DFT results

## wurtzite GaN with In on 16.7% of the cation sites, (0001) film at +1% biaxial strain, one quasi-random Ga40In8N48 cell
r²SCAN+rVV10 results
V/N_cation: 24.20 Å³
lattice constant ratio (c/a): 1.600
average internal structural parameter u: 0.3800
mean in-plane stress (tensile positive): 3.9 GPa

## CHCNH2 adsorbate on the Ni/Si-terminated NiSi(111) facet
detailed balance with unit sticking on r²SCAN+rVV10//rev-vdW-DF2 results
remark: the same calculation in rev-vdW-DF2 missed its lab check on binding energies
log10 k_des (s⁻¹) at 200 °C: -18.5
log10 k_des (s⁻¹) at 300 °C: -12.1
log10 k_des (s⁻¹) at 400 °C: -7.6

## non-crystalline In-Ga oxide of metal composition In:Ga = 1:1, In atom (bonded to 6 O; 3.28 Å from the defect) at interstitial H (charge -1; as H on metal; nearest metals Ga at 1.7 Å, In at 2.0 Å, Ga at 2.7 Å, In at 3.3 Å and In at 3.3 Å)
r2SCAN meta-GGA results
remark: such values missed their lab check, which had only other elements; a learned potential made the glass; usually not the lowest form at this charge; the sign means little, as η is near 1
QCC C_Q for In-115: 190 MHz
quadrupolar asymmetry parameter ηQ: 0.95

## cubic Y2O3 [Ia-3], F on O's site next to N on O's site, in its lowest form at each charge
r2SCAN meta-GGA results
remark: the pair may not be bound; not checked against measurements
E(3+/+) - E_VBM: 0.64 eV
pressure coefficient of ε(+3/+1) − EV: -12 meV/GPa
pressure derivative of the (+3/+1) level depth below the conduction-band minimum: 39 meV/GPa